Simulation summary

Formula	Symmetry	Method	Mixing energy relative to Ag2HgGeS3Te and Cu2HgGeS3Te in the Cm structure [meV/atom]
Ag1 Cu1 Ge1 Hg1 S3 Te1	P1	HSE12s	2.594